First-principles data

compound, space group, theory, remark, magnetic moment [Bohr magnetons per atom]
triclinic tungstia, -, r2SCAN+rVV10, -, 0.0
Al3SbBr6, P63, r2SCAN+rVV10, -, 0.0
gallium monosulfide, R3m, DFT (r2SCAN), -, 0.0
L21 Pd2MnAl, -, DFT (r2SCAN), the magnetic order is undecided, 1.1
Ba3Y2O6, Cmce, DFT (r2SCAN), -, 0.0
RhPtAs4, P21/c, DFT (r2SCAN), -, 0.0
SnMo2O8, P-31c, r2SCAN+rVV10, -, 0.0
tetradymite-type Sb2Te2Se, R-3m, r2SCAN+rVV10, -, 0.0
UFeAs, Pnma, DFT (r2SCAN), the magnetic order is undecided, 0.3
Y8GeSi7, C2, DFT (r2SCAN), -, 0.0
YAl(BO3)2, R-3, hybrid DFT (HSE06), -, 0.0
Mn2TiTe4, Pnma, DFT (r2SCAN), the magnetic order is undecided, 0.0
Mn3Ir3Pd2, P4mm, DFT (r2SCAN), -, 0.0
Y3NiPd, R-3, DFT (r2SCAN), -, 0.0
Nb4Au2TlCN, R3m, DFT (r2SCAN), -, 0.0
Ag13In7Ga7IO28, P3, r2SCANh, -, 0.0
CoAl3O6, R3, r2SCAN+U, -, 0.0
InClF2, Imma, r2SCAN+rVV10, -, 0.0
CsNbOF4, C2, rev-vdW-DF2, -, 0.0
Sc4O, P63/mmc, DFT (PBEsol), -, 0.0
LuY2CuO6, P2/c, DFT (r2SCAN), -, 0.0
La2Pd, C2/m, DFT (r2SCAN), -, 0.2
SrSiP2, P41212, DFT (r2SCAN), -, 0.0
CoTeSe, Pca21, DFT (r2SCAN), -, 0.3
TiVInC, P63mc, DFT (r2SCAN), the magnetic order is undecided, 0.0
Ag2Te3O8, P212121, DFT (r2SCAN), -, 0.0
Ac2SnO, P3121, DFT (r2SCAN), -, 0.0
Cu3VO4, C222, r2SCAN+U, -, 0.0
KNaTiO2(O2), Cc, hybrid DFT (HSE06), -, 0.0
NaHf2TaN4, R-3m, DFT (r2SCAN), -, 0.0
LiP3, Pmn21, r2SCAN+rVV10, -, 0.0
CsDyZnSe3, Cmcm, DFT (r2SCAN), 4f moments left out, 0.0